PET-OMat-S (machine-learned potential) predicts that SnPdAg2 (P3m1) has a C44 of 21.08 GPa, a Hill-averaged Poisson ratio of 0.408, a speed of sound (longitudinal, polycrystalline) of 3.192 km/s, a polycrystalline transverse sound velocity of 1.258 km/s and a Debye temperature derived from elastic moduli of 158.5 K.